1. atomic chlorine adsorbed on rhodium (211) with phosphorus preadsorbed at 3.7 atoms/nm², 1.07 nm² cell: r2SCAN+rVV10//rev-vdW-DF2 (remark: the same calculation in rev-vdW-DF2 missed its lab check on clean surfaces; the slab's lower magnetic state isn't used) E_ads (negative if bound) -3.74 eV, shift in adsorption energy vs. the clean surface (positive if weaker) 0.31 eV
2. Al(CH₃)₃ adsorbed on the Mo(321) surface precovered with 7.2 × 10^14 Cl atoms/cm², 1.11 nm² cell: RPBE//rev-vdW-DF2 (remark: the same calculation in rev-vdW-DF2 missed its lab check on clean surfaces; an adsorbed state may be short-lived) E_ads (negative if bound) 1.44 eV, shift in adsorption energy vs. the clean surface (positive if weaker) 2.73 eV